Computed values

According to r²SCAN, NiFe2B2 (P4/mbm) has a N(E) within ~0.2 eV of E_F of 0.479 states/eV per atom, a spin polarization near E_F of -28.82 % and a maximum spin magnetic moment on a single atom of 2.339 μB. At the r²SCAN level, CoBa3 (Cmmm) shows a N(E) within ~0.2 eV of E_F of 0.940 states/eV per atom and an average v_F of 2.763 10⁵ m/s. At the vdW-DF-cx level, In3Pt2 (P-3m1) (uniaxial [0001] strain of -4.5%, laterally clamped) shows a N(E) within ~0.2 eV of E_F of 0.234 states/eV per atom, a strain energy of 29.23 meV per atom and a uniaxial stress σ (positive in tension) of -11.42 GPa. According to LDA, AlZr3O (Cmcm) (+1.5% equibiaxial strain in (001)) has a N(E) within ~0.2 eV of E_F of 0.590 states/eV per atom.